Relaxed structures from a DFT study of Sn at the coincidence interface of Cu(111) with two sheets of 2H-MoS2

They can include metastable forms and reference structures, such as a clean host or a free molecule. Learned potentials proposed many of the starting structures, and made any amorphous part.

A periodic cell (Cu113Mo24S48Sn), relaxed in r2SCAN+rVV10 with the first 31 atoms held:
186
Lattice="-10.0695 4.3602 0 1.2587 -10.9005 0 0 0 24.2559" pbc="T T T"
Cu -2.632 -4.004 0.628
Cu -3.869 -6.248 0.667
Cu -1.297 -6.196 0.668
Cu -5.198 -4.065 0.668
Cu -0.071 -3.953 0.667
Cu -3.957 -1.812 0.667
Cu -1.402 -1.752 0.668
Cu 1.121 -10.512 0.813
Cu -2.593 -8.385 0.753
Cu -0.075 -8.361 0.813
Cu -6.429 -6.229 0.761
Cu -7.684 -4.04 0.813
Cu -8.876 -1.82 0.761
Cu -6.446 -1.847 0.753
Cu -7.65 0.378 0.776
Cu -5.177 0.36 0.776
Cu -2.661 0.397 0.761
Cu -6.398 2.511 0.776
Cu -8.927 2.58 0.753
S -2.632 -4.004 22.599
S -2.005 -9.454 22.706
S -7.037 -7.277 22.706
S -3.888 -6.867 22.655
S -0.783 -6.52 22.654
S -8.926 -4.731 22.714
S -5.735 -4.347 22.654
S -7.665 -1.823 22.706
S -4.483 -1.485 22.655
S -1.378 -1.145 22.654
S -9.595 0.699 22.655
S -6.408 1.083 22.722
Cu -2.603 -6.903 2.726
Cu -3.883 -4.746 2.685
Cu -1.366 -4.721 2.685
Cu -5.153 -2.585 2.731
Cu -2.644 -2.556 2.69
Cu -0.136 -2.536 2.732
Cu -1.359 -9.091 2.806
Cu -7.677 -6.909 2.812
Cu -5.133 -6.914 2.761
Cu -0.099 -6.899 2.782
Cu -6.403 -4.755 2.782
Cu -7.668 -2.566 2.807
Cu -8.932 -0.36 2.761
Cu -6.411 -0.39 2.784
Cu -3.896 -0.394 2.762
Cu -1.393 -0.372 2.788
Cu -7.673 1.818 2.782
Cu -5.131 1.807 2.781
Cu -8.924 -4.735 2.856
Cu -3.872 -7.64 4.793
Cu -1.369 -7.638 4.813
Cu -5.133 -5.465 4.802
Cu -2.626 -5.457 4.769
Cu -0.124 -5.451 4.8
Cu -6.406 -3.297 4.815
Cu -3.884 -3.302 4.775
Cu -1.381 -3.291 4.777
Cu -7.674 -1.104 4.817
Cu -5.146 -1.133 4.805
Cu -2.636 -1.134 4.817
Cu -0.125 -1.115 4.831
Cu -8.932 1.084 4.797
Cu -6.4 1.072 4.803
Cu -3.882 1.052 4.809
Cu -7.657 3.259 4.821
Cu -0.119 -9.838 4.857
Cu -7.658 -5.471 4.858
Cu -8.93 -3.277 4.856
Cu -2.621 -8.401 6.831
Cu -3.881 -6.199 6.848
Cu -0.103 -3.998 6.849
Cu -7.662 0.349 6.838
Cu -5.139 0.32 6.836
Cu -6.391 2.525 6.84
Cu 1.138 -10.57 6.894
Cu -0.121 -8.374 6.886
Cu -6.393 -6.198 6.883
Cu -1.37 -6.189 6.853
Cu -7.671 -4.022 6.889
Cu -5.159 -4.016 6.858
Cu -2.632 -4.016 6.86
Cu -6.412 -1.852 6.856
Cu -3.895 -1.871 6.88
Cu -1.38 -1.862 6.893
Cu -8.933 -1.82 6.878
Cu -2.633 0.312 6.881
Cu -8.926 2.528 6.865
Cu -1.372 -9.136 8.904
Cu -2.615 -6.988 8.855
Cu -7.66 -6.935 8.913
Cu -5.125 -6.948 8.918
Cu -0.108 -6.913 8.933
Cu -8.933 -4.756 8.914
Cu -6.408 -4.76 8.943
Cu -3.93 -4.739 8.875
Cu -1.321 -4.711 8.871
Cu -7.672 -2.567 8.905
Cu -8.911 -0.358 8.917
Cu -6.404 -0.402 8.853
Cu -3.906 -0.432 8.913
Cu -1.388 -0.422 8.941
Cu -7.655 1.793 8.863
Cu -5.138 1.766 8.861
Cu -5.173 -2.585 8.96
Cu -2.646 -2.582 8.994
Cu -0.102 -2.557 8.963
Cu -6.402 1.038 10.842
Cu -0.107 -9.857 10.917
Cu -7.684 -5.505 10.93
Cu -8.896 -3.313 10.922
Cu -7.643 -1.104 10.893
Cu -3.896 1.016 10.891
Cu -7.65 3.207 10.902
Cu -3.871 -7.79 10.992
Cu -1.288 -7.754 11.002
Cu -5.222 -5.553 11.045
Sn -2.6 -5.491 11.004
Cu 0.015 -5.449 11.042
Cu -6.468 -3.33 10.995
Cu -5.217 -1.116 10.969
Cu -2.682 -1.086 11.028
Cu -0.102 -1.07 10.987
Cu -8.866 1.114 10.98
Cu -3.984 -3.264 11.086
Cu -1.319 -3.199 11.088
S -3.701 -8.649 13.327
S -0.583 -8.303 13.322
S -8.734 -6.539 13.292
S -7.448 -3.599 13.303
S -6.193 -0.717 13.301
S -3.052 -0.369 13.329
S -8.13 1.824 13.306
S -5.556 -6.117 13.36
S -4.289 -3.253 13.401
S -1.202 -2.917 13.397
S -9.414 -1.073 13.356
S -2.445 -5.774 13.586
Mo -2.021 -9.423 14.906
Mo -7.055 -7.237 14.898
Mo -8.946 -4.701 14.887
Mo -5.796 -4.325 14.946
Mo -7.687 -1.79 14.897
Mo -4.532 -1.429 14.929
Mo -1.38 -1.07 14.929
Mo -9.576 0.745 14.941
Mo -6.424 1.114 14.882
Mo -3.935 -6.887 14.997
Mo -0.742 -6.532 15
Mo -2.651 -3.947 15.036
S -3.705 -8.739 16.483
S -0.538 -8.382 16.486
S -8.72 -6.502 16.454
S -5.629 -6.148 16.507
S -7.5 -3.602 16.459
S -4.363 -3.215 16.535
S -1.145 -2.851 16.533
S -9.326 -1.064 16.506
S -6.227 -0.692 16.453
S -3.062 -0.33 16.473
S -8.086 1.849 16.455
S -2.44 -5.808 16.578
S -3.913 -6.929 19.524
S -0.729 -6.566 19.526
S -5.802 -4.37 19.526
S -2.633 -4.002 19.478
S -4.525 -1.433 19.524
S -1.366 -1.076 19.526
S -9.529 0.71 19.523
S -2.007 -9.44 19.553
S -7.048 -7.285 19.553
S -8.925 -4.731 19.567
S -7.653 -1.828 19.553
S -6.409 1.083 19.56
Mo -2.429 -5.817 21.044
Mo -4.304 -3.273 21.045
Mo -1.163 -2.922 21.045
Mo -3.687 -8.724 21.11
Mo -0.539 -8.363 21.116
Mo -8.716 -6.553 21.116
Mo -5.573 -6.182 21.088
Mo -7.453 -3.638 21.116
Mo -9.345 -1.102 21.088
Mo -6.192 -0.731 21.11
Mo -3.048 -0.368 21.089
Mo -8.088 1.802 21.11

A periodic cell (Cu113Mo24S48Sn), relaxed in r2SCAN+rVV10 with the first 31 atoms held:
186
Lattice="-10.0695 4.3602 0 1.2587 -10.9005 0 0 0 24.2559" pbc="T T T"
Cu -2.632 -4.004 0.628
Cu -3.869 -6.248 0.667
Cu -1.297 -6.196 0.668
Cu -5.198 -4.065 0.668
Cu -0.071 -3.953 0.667
Cu -3.957 -1.812 0.667
Cu -1.402 -1.752 0.668
Cu 1.121 -10.512 0.813
Cu -2.593 -8.385 0.753
Cu -0.075 -8.361 0.813
Cu -6.429 -6.229 0.761
Cu -7.684 -4.04 0.813
Cu -8.876 -1.82 0.761
Cu -6.446 -1.847 0.753
Cu -7.65 0.378 0.776
Cu -5.177 0.36 0.776
Cu -2.661 0.397 0.761
Cu -6.398 2.511 0.776
Cu -8.927 2.58 0.753
S -2.632 -4.004 22.599
S -2.005 -9.454 22.706
S -7.037 -7.277 22.706
S -3.888 -6.867 22.655
S -0.783 -6.52 22.654
S -8.926 -4.731 22.714
S -5.735 -4.347 22.654
S -7.665 -1.823 22.706
S -4.483 -1.485 22.655
S -1.378 -1.145 22.654
S -9.595 0.699 22.655
S -6.408 1.083 22.722
Cu -2.605 -6.898 2.73
Cu -3.886 -4.741 2.691
Cu -1.369 -4.718 2.685
Cu -5.154 -2.577 2.732
Cu -2.648 -2.553 2.691
Cu -0.138 -2.534 2.731
Cu -1.358 -9.085 2.804
Cu -7.679 -6.906 2.812
Cu -5.134 -6.908 2.767
Cu -0.098 -6.895 2.775
Cu -6.401 -4.75 2.789
Cu -8.923 -4.734 2.848
Cu -7.663 -2.564 2.805
Cu -8.933 -0.356 2.756
Cu -6.409 -0.381 2.78
Cu -3.895 -0.384 2.765
Cu -1.394 -0.372 2.784
Cu -7.675 1.824 2.782
Cu -5.129 1.817 2.781
Cu -0.115 -9.84 4.843
Cu -3.871 -7.622 4.807
Cu -1.366 -7.626 4.809
Cu -5.133 -5.456 4.822
Cu -2.631 -5.444 4.775
Cu -0.126 -5.444 4.792
Cu -8.925 -3.275 4.836
Cu -6.399 -3.287 4.825
Cu -3.894 -3.286 4.78
Cu -1.39 -3.283 4.776
Cu -7.669 -1.094 4.801
Cu -5.145 -1.112 4.805
Cu -2.64 -1.123 4.818
Cu -0.128 -1.115 4.829
Cu -8.938 1.087 4.794
Cu -6.397 1.09 4.796
Cu -3.877 1.078 4.814
Cu -7.661 3.266 4.824
Cu -7.658 -5.466 4.855
Cu -0.111 -8.386 6.849
Cu -1.384 -6.172 6.849
Cu -0.131 -3.991 6.845
Cu -8.922 -1.816 6.835
Cu -7.65 0.37 6.811
Cu -5.13 0.361 6.832
Cu -6.392 2.553 6.843
Cu 1.14 -10.576 6.885
Cu -2.613 -8.351 6.855
Cu -6.399 -6.19 6.891
Cu -3.876 -6.167 6.888
Cu -7.663 -4.016 6.879
Cu -5.15 -4.007 6.901
Cu -2.665 -3.991 6.864
Cu -1.394 -1.852 6.897
Cu -6.403 -1.829 6.851
Cu -3.903 -1.84 6.89
Cu -2.632 0.332 6.878
Cu -8.935 2.523 6.865
Cu -0.112 -6.942 8.83
Cu -6.38 -0.361 8.839
Cu -8.887 -0.326 8.819
Cu -1.37 -9.106 8.898
Cu -7.664 -6.936 8.915
Cu -5.115 -6.912 8.926
Cu -8.925 -4.766 8.893
Cu -6.4 -4.75 8.949
Cu -1.433 -4.689 8.864
Cu -7.655 -2.558 8.878
Cu -3.902 -0.388 8.918
Cu -1.394 -0.408 8.945
Cu -7.647 1.82 8.864
Cu -5.126 1.82 8.857
Cu -2.616 -6.908 8.957
Cu -3.905 -4.731 9.01
Cu -5.17 -2.56 8.969
Cu -2.669 -2.553 9.014
Cu -0.123 -2.546 8.965
Cu -6.377 1.087 10.837
Cu -0.115 -9.828 10.913
Cu -7.671 -5.482 10.925
Cu -8.881 -3.332 10.89
Cu -7.59 -1.073 10.851
Cu -3.906 1.064 10.895
Cu -7.632 3.264 10.9
Cu -3.862 -7.71 10.978
Cu -1.343 -7.729 10.991
Cu -5.173 -5.525 11.045
Sn -0.098 -5.418 10.979
Cu -6.446 -3.313 10.991
Cu -5.194 -1.094 10.969
Cu -2.693 -1.052 11.045
Cu -0.108 -1.038 11
Cu -8.833 1.191 10.996
Cu -2.689 -5.494 11.088
Cu -3.954 -3.289 11.091
Cu -1.405 -3.166 11.099
S -3.713 -8.714 13.316
S -0.584 -8.352 13.327
S -5.574 -6.163 13.338
S -7.462 -3.634 13.327
S -6.211 -0.767 13.333
S -3.056 -0.419 13.339
S -8.15 1.767 13.327
S -10.005 4.316 13.311
S -2.466 -5.804 13.418
S -4.301 -3.293 13.389
S -1.206 -2.953 13.415
S -9.383 -1.113 13.525
Mo -2.027 -9.47 14.903
Mo -7.061 -7.287 14.902
Mo -3.925 -6.917 14.943
Mo -8.951 -4.742 14.904
Mo -5.805 -4.373 14.941
Mo -4.538 -1.471 14.938
Mo -1.394 -1.113 14.945
Mo -6.437 1.068 14.898
Mo -0.796 -6.575 14.991
Mo -2.662 -4.013 15.001
Mo -7.667 -1.85 14.968
Mo -9.59 0.721 14.993
S -0.558 -8.418 16.486
S -8.723 -6.547 16.465
S -5.612 -6.199 16.483
S -2.474 -5.851 16.543
S -7.493 -3.675 16.493
S -4.36 -3.275 16.52
S -1.19 -2.901 16.545
S -9.361 -1.123 16.543
S -6.211 -0.725 16.49
S -3.074 -0.368 16.484
S -8.084 1.819 16.484
S -4.967 2.144 16.464
S -3.913 -6.931 19.524
S -0.732 -6.568 19.527
S -5.801 -4.372 19.526
S -2.634 -4.006 19.478
S -4.526 -1.435 19.524
S -1.366 -1.077 19.526
S -9.53 0.71 19.524
S -2.008 -9.442 19.554
S -7.049 -7.286 19.554
S -8.927 -4.732 19.567
S -7.653 -1.83 19.553
S -6.409 1.081 19.56
Mo -2.431 -5.818 21.045
Mo -4.304 -3.274 21.045
Mo -1.165 -2.923 21.044
Mo -3.688 -8.725 21.11
Mo -0.54 -8.364 21.117
Mo -8.716 -6.553 21.116
Mo -5.574 -6.183 21.088
Mo -7.453 -3.639 21.116
Mo -9.345 -1.103 21.088
Mo -6.192 -0.732 21.11
Mo -3.048 -0.369 21.088
Mo -8.087 1.802 21.111

A periodic cell (Cu113Mo24S48Sn), relaxed in r2SCAN+rVV10 with the first 31 atoms held:
186
Lattice="-10.0695 4.3602 0 1.2587 -10.9005 0 0 0 24.2559" pbc="T T T"
Cu -2.632 -4.004 0.628
Cu -3.869 -6.248 0.667
Cu -1.297 -6.196 0.668
Cu -5.198 -4.065 0.668
Cu -0.071 -3.953 0.667
Cu -3.957 -1.812 0.667
Cu -1.402 -1.752 0.668
Cu 1.121 -10.512 0.813
Cu -2.593 -8.385 0.753
Cu -0.075 -8.361 0.813
Cu -6.429 -6.229 0.761
Cu -7.684 -4.04 0.813
Cu -8.876 -1.82 0.761
Cu -6.446 -1.847 0.753
Cu -7.65 0.378 0.776
Cu -5.177 0.36 0.776
Cu -2.661 0.397 0.761
Cu -6.398 2.511 0.776
Cu -8.927 2.58 0.753
S -2.632 -4.004 22.599
S -2.005 -9.454 22.706
S -7.037 -7.277 22.706
S -3.888 -6.867 22.655
S -0.783 -6.52 22.654
S -8.926 -4.731 22.714
S -5.735 -4.347 22.654
S -7.665 -1.823 22.706
S -4.483 -1.485 22.655
S -1.378 -1.145 22.654
S -9.595 0.699 22.655
S -6.408 1.083 22.722
Cu -2.61 -6.898 2.731
Cu -3.884 -4.741 2.697
Cu -1.37 -4.723 2.693
Cu -5.149 -2.579 2.734
Cu -2.645 -2.556 2.691
Cu -0.139 -2.539 2.731
Cu -1.365 -9.083 2.801
Cu -7.681 -6.905 2.803
Cu -5.139 -6.906 2.761
Cu -0.102 -6.895 2.78
Cu -8.927 -4.73 2.843
Cu -6.401 -4.748 2.781
Cu -7.664 -2.562 2.806
Cu -8.935 -0.36 2.766
Cu -6.412 -0.386 2.786
Cu -3.897 -0.386 2.761
Cu -1.396 -0.369 2.776
Cu -7.679 1.82 2.785
Cu -5.139 1.814 2.781
Cu -0.126 -9.829 4.835
Cu -3.893 -7.624 4.797
Cu -1.38 -7.625 4.81
Cu -7.662 -5.459 4.837
Cu -5.14 -5.452 4.813
Cu -2.633 -5.453 4.793
Cu -0.128 -5.455 4.812
Cu -8.928 -3.272 4.838
Cu -6.389 -3.284 4.818
Cu -3.879 -3.291 4.795
Cu -1.387 -3.297 4.785
Cu -7.672 -1.103 4.821
Cu -5.141 -1.116 4.807
Cu -2.639 -1.124 4.803
Cu -0.133 -1.114 4.809
Cu -8.945 1.08 4.809
Cu -6.412 1.079 4.808
Cu -3.894 1.075 4.805
Cu -7.674 3.268 4.814
Cu 1.134 -10.562 6.846
Cu -0.126 -8.355 6.847
Cu -2.657 -8.347 6.829
Cu -7.68 0.347 6.847
Cu -2.652 0.336 6.847
Cu -5.149 0.35 6.841
Cu -6.43 2.543 6.836
Cu -6.411 -6.182 6.871
Cu -3.9 -6.173 6.879
Cu -1.388 -6.181 6.889
Cu -7.643 -3.998 6.853
Cu -5.127 -4.003 6.893
Cu -2.634 -4.023 6.917
Cu -0.133 -4.024 6.883
Cu -1.39 -1.871 6.859
Cu -8.929 -1.825 6.875
Cu -6.388 -1.83 6.86
Cu -3.881 -1.847 6.889
Cu -8.954 2.523 6.853
Cu -1.432 -9.071 8.821
Cu -8.896 -4.72 8.822
Cu -1.403 -0.446 8.845
Cu -5.183 1.818 8.849
Cu -7.682 -6.933 8.885
Cu -5.157 -6.917 8.916
Cu -2.66 -6.901 8.935
Cu -0.118 -6.897 8.918
Cu -6.377 -4.736 8.924
Cu -0.136 -2.592 8.943
Cu -7.638 -2.547 8.891
Cu -8.935 -0.372 8.925
Cu -6.411 -0.376 8.869
Cu -3.919 -0.397 8.919
Cu -7.696 1.8 8.86
Cu -3.891 -4.747 9.015
Cu -1.38 -4.749 9.019
Cu -5.143 -2.562 8.972
Cu -2.65 -2.589 9.01
Cu -6.438 1.078 10.844
Cu -1.39 -7.576 10.933
Cu -7.61 -5.486 10.888
Cu -8.88 -3.231 10.891
Cu -7.668 -1.08 10.902
Cu -0.085 -1.144 10.946
Cu -4.002 1.081 10.883
Cu -7.657 3.23 10.895
Sn -0.142 -9.826 10.958
Cu -3.895 -7.689 10.958
Cu -5.156 -5.538 11.043
Cu -0.057 -5.432 11.047
Cu -6.446 -3.312 10.985
Cu -5.245 -1.099 10.992
Cu -2.751 -1.142 11.044
Cu -8.889 1.107 10.975
Cu -2.62 -5.479 11.091
Cu -3.957 -3.316 11.094
Cu -1.371 -3.261 11.088
S -3.663 -8.725 13.321
S -5.543 -6.169 13.348
S -7.439 -3.653 13.325
S -6.166 -0.773 13.32
S -8.104 1.781 13.321
S -0.551 -8.344 13.414
S -2.426 -5.809 13.396
S -4.277 -3.298 13.393
S -1.178 -2.953 13.393
S -9.388 -1.116 13.354
S -3.034 -0.437 13.387
S -9.956 4.304 13.387
Mo -2.003 -9.48 14.936
Mo -7.017 -7.295 14.93
Mo -3.885 -6.922 14.94
Mo -8.913 -4.745 14.937
Mo -5.774 -4.376 14.944
Mo -7.667 -1.842 14.909
Mo -9.553 0.698 14.941
Mo -6.4 1.064 14.89
Mo -0.752 -6.549 14.98
Mo -2.629 -4.021 14.988
Mo -4.513 -1.487 14.955
Mo -1.36 -1.128 14.967
S -0.53 -8.395 16.505
S -8.687 -6.56 16.499
S -5.565 -6.199 16.493
S -2.434 -5.848 16.534
S -7.459 -3.642 16.484
S -4.323 -3.291 16.525
S -1.139 -2.934 16.528
S -9.322 -1.112 16.5
S -6.21 -0.739 16.468
S -3.047 -0.387 16.51
S -8.059 1.787 16.472
S -4.948 2.143 16.474
S -3.911 -6.931 19.524
S -0.73 -6.566 19.525
S -5.801 -4.373 19.526
S -2.632 -4.005 19.478
S -4.525 -1.435 19.523
S -1.365 -1.079 19.526
S -9.529 0.709 19.524
S -2.007 -9.442 19.554
S -7.047 -7.286 19.553
S -8.924 -4.732 19.568
S -7.653 -1.829 19.553
S -6.408 1.081 19.56
Mo -2.429 -5.818 21.045
Mo -4.304 -3.275 21.045
Mo -1.163 -2.924 21.046
Mo -3.688 -8.724 21.111
Mo -0.539 -8.362 21.116
Mo -8.715 -6.555 21.116
Mo -5.572 -6.183 21.088
Mo -7.451 -3.638 21.117
Mo -9.345 -1.103 21.088
Mo -6.192 -0.732 21.11
Mo -3.047 -0.37 21.088
Mo -8.086 1.801 21.11

A periodic cell (Cu113Mo24S48Sn), relaxed in r2SCAN+rVV10 with the first 31 atoms held:
186
Lattice="-10.0695 4.3602 0 1.2587 -10.9005 0 0 0 24.2559" pbc="T T T"
Cu -2.632 -4.004 0.628
Cu -3.869 -6.248 0.667
Cu -1.297 -6.196 0.668
Cu -5.198 -4.065 0.668
Cu -0.071 -3.953 0.667
Cu -3.957 -1.812 0.667
Cu -1.402 -1.752 0.668
Cu 1.121 -10.512 0.813
Cu -2.593 -8.385 0.753
Cu -0.075 -8.361 0.813
Cu -6.429 -6.229 0.761
Cu -7.684 -4.04 0.813
Cu -8.876 -1.82 0.761
Cu -6.446 -1.847 0.753
Cu -7.65 0.378 0.776
Cu -5.177 0.36 0.776
Cu -2.661 0.397 0.761
Cu -6.398 2.511 0.776
Cu -8.927 2.58 0.753
S -2.632 -4.004 22.599
S -2.005 -9.454 22.706
S -7.037 -7.277 22.706
S -3.888 -6.867 22.655
S -0.783 -6.52 22.654
S -8.926 -4.731 22.714
S -5.735 -4.347 22.654
S -7.665 -1.823 22.706
S -4.483 -1.485 22.655
S -1.378 -1.145 22.654
S -9.595 0.699 22.655
S -6.408 1.083 22.722
Cu -2.609 -6.899 2.726
Cu -3.886 -4.744 2.691
Cu -1.369 -4.721 2.691
Cu -5.151 -2.583 2.737
Cu -2.647 -2.56 2.695
Cu -0.14 -2.538 2.738
Cu -1.362 -9.086 2.799
Cu -7.682 -6.907 2.811
Cu -5.14 -6.911 2.761
Cu -0.101 -6.895 2.776
Cu -8.927 -4.733 2.846
Cu -6.406 -4.75 2.782
Cu -7.664 -2.563 2.805
Cu -8.933 -0.358 2.762
Cu -6.409 -0.386 2.781
Cu -3.895 -0.39 2.759
Cu -1.395 -0.373 2.78
Cu -7.679 1.818 2.786
Cu -5.135 1.811 2.779
Cu -0.123 -9.837 4.835
Cu -3.886 -7.63 4.791
Cu -1.375 -7.628 4.804
Cu -5.148 -5.458 4.804
Cu -2.635 -5.453 4.778
Cu -0.125 -5.45 4.801
Cu -8.928 -3.271 4.835
Cu -6.399 -3.29 4.825
Cu -3.887 -3.304 4.796
Cu -1.389 -3.298 4.795
Cu -7.664 -1.097 4.809
Cu -5.139 -1.123 4.802
Cu -2.638 -1.136 4.807
Cu -0.134 -1.116 4.827
Cu -8.944 1.078 4.812
Cu -6.406 1.079 4.803
Cu -3.886 1.065 4.801
Cu -7.671 3.262 4.821
Cu -7.668 -5.464 4.851
Cu -2.639 -8.368 6.82
Cu -0.116 -8.37 6.841
Cu -3.914 -6.172 6.847
Cu -8.909 -1.807 6.844
Cu -5.139 0.339 6.833
Cu -2.642 0.308 6.846
Cu -7.667 0.356 6.844
Cu -6.414 2.541 6.837
Cu 1.122 -10.568 6.877
Cu -6.423 -6.191 6.879
Cu -1.383 -6.172 6.852
Cu -7.667 -4.008 6.877
Cu -5.151 -4.019 6.901
Cu -2.644 -4.029 6.918
Cu -0.132 -4.018 6.892
Cu -3.888 -1.869 6.884
Cu -1.39 -1.872 6.891
Cu -6.388 -1.835 6.854
Cu -8.951 2.521 6.868
Cu -1.388 -9.145 8.813
Cu -2.683 -6.892 8.838
Cu -0.073 -6.878 8.83
Cu -5.16 1.798 8.845
Cu -7.695 -6.935 8.909
Cu -5.165 -6.918 8.911
Cu -8.931 -4.751 8.882
Cu -6.415 -4.751 8.948
Cu -7.638 -2.546 8.884
Cu -8.916 -0.353 8.923
Cu -6.398 -0.381 8.859
Cu -3.911 -0.427 8.906
Cu -1.406 -0.438 8.916
Cu -7.678 1.807 8.866
Cu -3.912 -4.749 9.016
Cu -1.377 -4.739 9.013
Cu -5.156 -2.58 8.968
Cu -2.653 -2.595 9.018
Cu -0.13 -2.575 8.972
Cu -6.421 1.063 10.841
Cu -0.1 -9.888 10.869
Cu -3.952 -7.706 10.947
Cu -7.683 -5.498 10.927
Cu -8.844 -3.294 10.876
Cu -7.642 -1.089 10.893
Cu -3.943 1.009 10.873
Cu -7.675 3.234 10.901
Sn -1.356 -7.632 10.964
Cu -5.187 -5.534 11.048
Cu -6.443 -3.323 10.994
Cu -5.221 -1.112 10.979
Cu -2.692 -1.089 11.034
Cu -0.118 -1.078 10.985
Cu -8.88 1.131 10.985
Cu -2.662 -5.413 11.099
Cu -0.006 -5.388 11.055
Cu -3.956 -3.29 11.095
Cu -1.362 -3.234 11.094
S -8.715 -6.55 13.328
S -7.439 -3.626 13.33
S -6.176 -0.741 13.318
S -8.111 1.804 13.316
S -3.68 -8.693 13.353
S -5.543 -6.138 13.351
S -2.439 -5.769 13.431
S -4.275 -3.269 13.394
S -1.184 -2.927 13.394
S -9.394 -1.094 13.36
S -3.029 -0.387 13.351
S -0.525 -8.361 13.472
Mo -7.034 -7.263 14.909
Mo -5.775 -4.344 14.947
Mo -7.669 -1.815 14.914
Mo -4.51 -1.451 14.94
Mo -1.362 -1.089 14.949
Mo -9.559 0.723 14.941
Mo -6.41 1.091 14.898
Mo -2.011 -9.46 14.953
Mo -3.896 -6.892 14.958
Mo -0.753 -6.529 14.987
Mo -8.895 -4.732 14.959
Mo -2.634 -3.985 15.002
S -3.7 -8.733 16.49
S -0.526 -8.377 16.521
S -8.689 -6.548 16.494
S -5.586 -6.173 16.492
S -2.436 -5.818 16.546
S -7.452 -3.611 16.495
S -4.329 -3.248 16.526
S -1.139 -2.891 16.524
S -9.325 -1.084 16.503
S -6.207 -0.715 16.466
S -3.046 -0.368 16.505
S -8.073 1.823 16.466
S -3.912 -6.929 19.524
S -0.73 -6.565 19.527
S -5.8 -4.372 19.527
S -2.632 -4.004 19.477
S -4.526 -1.434 19.524
S -1.365 -1.077 19.526
S -9.529 0.71 19.523
S -2.007 -9.442 19.554
S -7.047 -7.286 19.554
S -8.925 -4.732 19.567
S -7.653 -1.828 19.553
S -6.408 1.082 19.56
Mo -2.43 -5.817 21.045
Mo -4.303 -3.273 21.045
Mo -1.163 -2.923 21.045
Mo -3.687 -8.724 21.11
Mo -0.538 -8.363 21.116
Mo -8.715 -6.554 21.116
Mo -5.573 -6.183 21.09
Mo -7.452 -3.638 21.116
Mo -9.344 -1.102 21.089
Mo -6.193 -0.732 21.11
Mo -3.047 -0.369 21.089
Mo -8.088 1.801 21.11
